La$_{2}$Y$_{2}$Si$_{3}$ [P$\bar{6}$m2], at p = 1.5 GPa; LDA; volume: 29 Å³/atom